Calculated properties

* TiCdCs2S4 in Fddd, No. 70: r2SCAN+rVV10 band centre from the valence band top (filled shells, S 3p) -1.57 eV
* Ag3TlNa2Br6 in C2/m, No. 12: r2SCAN+rVV10 band centre from the valence band top (filled shells, Br 4p) -2.91 eV
* AgSbS2 in P2/c, No. 13: DFT (r2SCAN) band centre from the valence band top (filled shells, S 3p) -3.20 eV
* InLaRb2Br6 in P21/c, No. 14: r2SCAN+rVV10 band centre from the valence band top (filled shells, In 5s) -2.23 eV, electrons per atom (filled shells, In 5p) 0.9, electrons per atom (filled shells, Br 4p) 5.5, band centre from the valence band top (filled shells, Br 4p) -2.19 eV
* Pa2Na2Te5 in Cmce, No. 64: r2SCAN+rVV10 band centre from the valence band top (filled shells, Te 5p) -2.80 eV
* La2LiRbTe4 in Cmcm, No. 63: r2SCAN+rVV10 band centre from the valence band top (filled shells, Te 5s) -9.69 eV, electrons per atom (filled shells, Te 5p) 4.8, band centre from the valence band top (filled shells, Te 5p) -1.30 eV
* Cs8Ga11Cl in R-3c: DFT (r2SCAN) band centre from the valence band top (filled shells, Cl 3p) -4.30 eV
* NaSnVCl6 in P-31c: r2SCAN+U+rVV10 band centre from the valence band top (filled shells, Cl 3p) -2.74 eV